{"compound": "monoclinic HgPb₄S₄Se", "space_group": "Cm", "method": "DFT (PBEsol)", "remark": "doubtful", "hole effective mass (harmonic mean over directions) [m_e]": 0.436}
{"compound": "rhombohedral ordered Ge₀.₂Si₀.₈", "space_group": "R3m", "system": "under uniaxial strain of +3% in the [0001] direction, other dimensions fixed", "method": "DFT-LDA", "hole effective mass (harmonic mean over directions) [m_e]": 0.185}
{"compound": "hexagonal bismuth bromide", "space_group": "P6₃22", "method": "DFT-LDA", "remark": "doubtful", "hole effective mass (harmonic mean over directions) [m_e]": 1.419}
{"compound": "Zn5Se2Te3", "space_group": "Cm", "method": "DFT (PBEsol)", "hole effective mass (harmonic mean over directions) [m_e]": 0.194}
{"compound": "monoclinic Al₂Ga₄P₅As", "space_group": "Cm", "method": "DFT (PBEsol)", "hole effective mass (harmonic mean over directions) [m_e]": 0.289}
{"compound": "rhombohedral LiHNb₂O₆", "space_group": "R3", "system": "under 6 GPa", "method": "DFT (PBEsol)", "hole effective mass (harmonic mean over directions) [m_e]": 1.628}
{"compound": "tetragonal ordered Cs₀.₅Rb₀.₅PbCl₃", "space_group": "P4/mmm", "method": "DFT (PBE)", "hole effective mass (harmonic mean over directions) [m_e]": 0.176}
{"compound": "orthorhombic GeSi₂O₆", "space_group": "C222", "system": "+1.6% isotropic strain within the (010) plane", "method": "DFT (PBEsol)", "remark": "doubtful", "hole effective mass (harmonic mean over directions) [m_e]": 2.842}